Calculated properties

[ωB97M-V without VV10//ωB97X-D3(BJ)] gaseous TiCl2Br, name: bromodichlorotitanium: μ = 0.02 D